First-principles data

- Fm-3m Au(111) on Im-3 IrSb3(110): r2SCAN+rVV10 shortest interatomic distance across the interface 2.61 Å